Simulation summary

| Formula | Space group | System | Functional | Remark | Isotropic hyperfine coupling constant of ¹⁷⁷Hf [MHz] | ¹⁷⁷Hf dipolar HFC A_dip (A∥ = A_iso + 2A_dip) [MHz] |
|---|---|---|---|---|---|---|
| baddeleyite-type HfO2 | - | Lu-Nb pair (Lu_Hf–Nb_Hf), charge +1, spin 1/2, about C1 symmetry, nucleus: Hf with 7 O at 2.03 to 2.29 Å, 2.14 Å from the atom with the most spin | r2SCAN on HSE06 geometries | the isotropic part lacks core polarization | -16.9 | -0.66 |
| ordered Hf0.5Zr0.5O2 | Pc, No. 7 | Al-Sc pair (Al_Zr–Sc_Hf), polar orthorhombic phase, Hf and Zr in alternate (001) planes, charge -1, spin 1/2, about C1 symmetry, nucleus: Hf with 7 O at 2.02 to 2.28 Å, 3.22 Å from the atom with the most spin | PBEsol on HSE06 geometries | this charge is never the stable one; the isotropic part lacks core polarization | -2.30 | 0.16 |
| zircon-type HfSiO4 | - | B-Y pair (B_Si–Y_Hf), charge -1, spin 1/2, about Cs symmetry, nucleus: Hf with 8 O at 2.10 to 2.26 Å, 4.19 Å from the atom with the most spin | r2SCAN on HSE06 geometries | the isotropic part lacks core polarization | 23.7 | 4.63 |